Computed values

When substitutional Cd on the Mg site (CdMg) in α-magnesium sesquicarbide (substituted fraction x = 1/16) is calculated with HSE06, the lattice constant a is 5.292 Å, the lattice constant b is 6.422 Å, the lattice constant c is 3.728 Å, the mean distance from the doped site to its 5 nearest neighbours is 2.369 Å and the change in volume per atom is 1.085 %.